DFT results

Calculations on the reaction MoCp2Cl2* + O* → Mo(cyclo[CCHCHCHCH])CpCl2* + OH* on Mo(110) precovered with 9.1 O per nm² (1.75 nm² surface supercell) with RPBE//rev-vdW-DF2 (remark: the barrier may be far too high, as the path may not begin at the reactant's lowest pose; the clean surface's value is doubtful; the clean surface was searched harder than the layer; it binds differently on the clean surface; the clean surface's cell may differ in width) yield a TS energy shift, covered minus clean surface, gas-referenced of 2.39 eV.